DFT results

Task: estimate the r2SCAN result for MgPt2 in No. 62.
Answer: reflectance (450 nm) 58 %, reflectance (550 nm) 63 %, reflectance (633 nm) 67 % and reflectance (650 nm) 67 %